Computed values

With HSE12s, we obtain for Al3Ga3As2Sb4 (C222) a volume per atom of 21.6 A^3/atom. With DFT (PBEsol), we obtain for Ti2Mo2Rh (I4/mmm) a volume per atom of 15.0 A^3/atom. With r2SCAN meta-GGA, we obtain for InGaAlP3 (Cmc21) a volume per atom of 22.0 A^3/atom. Calculations on Ca2Ni2Ge (C2/c) with DFT (PBEsol) yield a volume per atom of 18.4 A^3/atom. Calculations on IrNiCuAl2Ga (I4mm) with SevenNet-0 (machine-learned potential) (remark: doubtful: it relaxed to a cell whose proportions differ from the given one's by over 8%) yield a volume per atom of 13.4 A^3/atom. Calculations on Sn3TeSe8 (R-3m) with rVV10 yield a volume per atom of 27.8 A^3/atom. With DFT (PBEsol), we obtain for Ag2HgSiSeTe3 (Cm) (remark: doubtful: it relaxed to a cell whose proportions differ from the given one's by over 8%) a volume per atom of 29.0 A^3/atom. Calculations on YZrCoNiAl (Pmm2) with r2SCAN meta-GGA yield a volume per atom of 17.2 A^3/atom. With r2SCAN meta-GGA, we obtain for Sr2PdAg (P21/m) a volume per atom of 29.3 A^3/atom. With HSE06 hybrid DFT, we obtain for Ca4Sn2S3O5 (Pm) a volume per atom of 17.4 A^3/atom. With DFT (PBEsol), we obtain for KRbCa2As2 (P4mm) a volume per atom of 33.4 A^3/atom. Calculations on Cd3ZnS3Te (Pm) with r2SCAN meta-GGA yield a volume per atom of 26.0 A^3/atom.